DFT results

With DFT-PBEsol, we obtain for a neutral carbon antisite on the nitrogen site (CN) in orthorhombic C1 N1 Nb2 in No. 59 (32-atom cell) an average outward breathing displacement of the defect's nearest neighbours of -0.055 Å and a maximum host-atom displacement of 0.071 Å.
With DFT-PBEsol, we obtain for the neutral boron vacancy (VB) in tetragonal yttrium nickel borocarbide in No. 139 (30-atom cell) an average outward breathing displacement of the defect's nearest neighbours of -0.232 Å and a maximum host-atom displacement of 0.232 Å.
Calculations on a neutral indium antisite on the aluminum site (InAl) (site 1 of 2) in monoclinic Al3 In2 P5 in No. 8 (30-atom cell) with DFT-PBEsol yield an average outward breathing displacement of the defect's nearest neighbours of 0.137 Å and a maximum host-atom displacement of 0.148 Å.
With DFT-PBE, we obtain for a neutral Mo vacancy (site 1 of 2) in MoN in P63/mmc (32-atom cell) an average outward breathing displacement of the defect's nearest neighbours of 0.037 Å and a maximum host-atom displacement of 0.180 Å.
With DFT (r2SCAN), we obtain for the neutral copper vacancy (VCu) in hexagonal As1 Cu1 Na1 in No. 194 (24-atom cell) an average outward breathing displacement of the defect's nearest neighbours of 0.188 Å and a maximum host-atom displacement of 0.188 Å.
Calculations on a neutral selenium antisite on the tellurium site (SeTe) in trigonal Mg4 S2 Se1 Te1 in No. 156 (32-atom cell) with DFT-PBE yield an average outward breathing displacement of the defect's nearest neighbours of -0.146 Å and a maximum host-atom displacement of 0.170 Å.
Calculations on the neutral gallium vacancy (VGa) in gallium nitride (36-atom cell) with DFT-PBEsol yield an average outward breathing displacement of the defect's nearest neighbours of 0.180 Å and a maximum host-atom displacement of 0.220 Å.
With DFT-PBE, we obtain for the neutral selenium vacancy (VSe) (next to 1 Fe and 3 Ir) in cubic Cu1 Fe1 Ir4 Se8 in No. 216 (28-atom cell) (remark: not the ground state) an average outward breathing displacement of the defect's nearest neighbours of 0.052 Å and a maximum host-atom displacement of 0.207 Å.
With DFT-PBE, we obtain for a neutral Ta vacancy (site 1 of 2) in NaLiTa2O6 in R3 (40-atom cell) an average outward breathing displacement of the defect's nearest neighbours of 0.223 Å and a maximum host-atom displacement of 0.593 Å.
Calculations on a neutral Pt vacancy in Li2PtH4 in I4/mmm (28-atom cell) with DFT (r2SCAN) yield an average outward breathing displacement of the defect's nearest neighbours of -0.362 Å and a maximum host-atom displacement of 1.105 Å.
With DFT (r2SCAN), we obtain for a neutral arsenic antisite on the nickel site (AsNi) in niccolite (nickel arsenide) (32-atom cell) an average outward breathing displacement of the defect's nearest neighbours of 0.106 Å and a maximum host-atom displacement of 0.140 Å.
Calculations on the neutral nickel vacancy (VNi) (site 1 of 4) in orthorhombic Fe2 Mn1 Ni5 in No. 21 (32-atom cell) with DFT-PBEsol yield an average outward breathing displacement of the defect's nearest neighbours of -0.026 Å and a maximum host-atom displacement of 0.105 Å.